Calculated properties

Co_5/TiN(100) (clean surface) (lowest-energy geometry found, no chemical reaction with the support) was studied in r²SCAN+rVV10 (remark: this method missed its lab check), where its binding energy per atom against isolated adatoms (positive if bound) equals 1.18 eV, its energy to detach one atom as an isolated adatom equals 2.04 eV, its binding energy per atom against free atoms (positive if bound) equals 3.50 eV and its energy to split into adsorbed clusters of 3 and 2 atoms equals 2.45 eV.
Within DFT-PBEsol, a 6-atom Ag cluster on CH3-terminated Si(111), with one CH3 per top-layer Si atom (lowest-energy geometry found, no chemical reaction with the support) (remark: the same calculation in r2SCAN+rVV10 missed its lab check) is found to have a binding energy per atom against isolated adatoms (positive if bound) of 1.56 eV, an energy per atom relative to the bulk metal of 1.39 eV, a binding energy per atom against free atoms (positive if bound) of 1.70 eV, an energy to split into adsorbed clusters of 4 and 2 atoms of 2.07 eV and an energy to split into adsorbed clusters of 3 and 3 atoms of 3.15 eV.
a 2-atom Co cluster on α-cristobalite SiO2(101) with 4.9 Si-CH3 per nm² (lowest form found, unreacted with the surface) was studied in DFT-PBEsol (remark: the same calculation in r2SCAN+rVV10 missed its lab check; rests on an intact structure that is metastable against reacting with the surface; a cluster changed between flat and heaped in this method), where its binding energy per atom against isolated adatoms (positive if bound) equals 1.52 eV, its energy to detach one atom as an isolated adatom equals 3.05 eV, its energy per atom relative to the bulk metal equals 3.84 eV and its binding energy per atom against free atoms (positive if bound) equals 1.98 eV.